r²SCAN run on SrLa2O4 [Cmce], (100) surface finished: surface energy σ = 0.5 J m⁻²
r2SCAN+rVV10 run on BaZn2O3 [Cmc21], (310) surface finished: surface energy σ = 1.1 J m⁻²
r²SCAN run on cubic Ga3Hf3C [Fd-3m], (110) surface plane finished: surface energy σ = 1.7 J m⁻²
r2SCAN+rVV10 run on tetragonal Al2BeSiN4 [I-42m], (110) surface plane finished: surface energy σ = 2.8 J m⁻²
r²SCAN run on tetragonal ordered CdTe0.2S0.8 [I-4m2], (101) surface plane (remark: may be polar) finished: surface energy σ = 0.5 J m⁻²
PBEsol run on tetragonal Al16Pd3Y4 [P4/mmm], (101) surface plane finished: surface energy σ = 1.4 J m⁻²
r²SCAN run on tetragonal Zn8Cu4Y [I4/mmm], (100) surface plane finished: surface energy σ = 1.3 J m⁻²
r2SCAN+rVV10 run on orthorhombic In2AuNa [Cmcm], (041) surface plane finished: surface energy σ = 0.8 J m⁻²
r²SCAN run on hexagonal SrNaAs [P-62m], (10-11) surface plane (remark: may be polar) finished: surface energy σ = 0.7 J m⁻²
r²SCAN run on tetragonal AlCuZr4 [I422], (112) surface plane finished: surface energy σ = 1.8 J m⁻²
r²SCAN run on orthorhombic Ti3N2 [Immm], (011) surface plane finished: surface energy σ = 2.4 J m⁻²
r²SCAN run on trigonal Hf2CaP3 [P-3m1], (10-13) surface plane finished: surface energy σ = 1.0 J m⁻²
r²SCAN run on Nb3Ir [Pm-3n], (321) surface finished: surface energy σ = 2.9 J m⁻²
r²SCAN run on tetragonal Ga2MgTe4 [I-4], (101) surface plane finished: surface energy σ = 0.4 J m⁻²
r²SCAN run on hexagonal Zn3Au2La [P6/mmm], (11-20) surface plane finished: surface energy σ = 1.1 J m⁻²
r²SCAN run on gamma-cuprous chloride, (100) surface plane finished: surface energy σ = 0.1 J m⁻²
r2SCAN+rVV10 run on CdBeSe2 [Pna21], (210) surface finished: surface energy σ = 0.5 J m⁻²
r²SCAN run on hexagonal PdMg3 [P63/mmc], (11-20) surface plane finished: surface energy σ = 0.9 J m⁻²
r2SCAN+rVV10 run on orthorhombic In2MgSr [Pnma], (010) surface plane finished: surface energy σ = 0.8 J m⁻²
r2SCAN+rVV10 run on hexagonal Zn3Hf [P63/mmc], (10-10) surface plane finished: surface energy σ = 1.5 J m⁻²
r²SCAN run on orthorhombic Ba4SbCl5 [Immm], (121) surface plane finished: surface energy σ = 0.2 J m⁻²
r²SCAN run on tetragonal In3CuSb2Te2 [P-4m2], (001) surface plane finished: surface energy σ = 0.2 J m⁻²
r²SCAN run on AgMg2AlTe4 [I-42m], (102) surface finished: surface energy σ = 0.4 J m⁻²
PBEsol run on Y2BC2 [I4/mmm], (001) surface finished: surface energy σ = 1.8 J m⁻²